r²SCAN predicts that germanium on the silicon sublattice at the Si core of a basal 90° Shockley partial in silicon carbide (space group P6_3mc) (4H polytype, Burgers vector 1/3⟨1-100⟩, line along ⟨11-20⟩, glide plane (0001), core structure: glide set, with the double-period reconstruction, one defect per 12.3 Å of line) has a distance from Ge to its nearest atom (at the core, charge 0) of 1.94 Å, a Löwdin charge of Ge (at the core, charge 0) of 0.57 e, a distance of its best site from the core's centre (charge 0) of 2.4 Å and an excess Voronoi volume of its best site in the clean core (charge 0) of 14.5 %.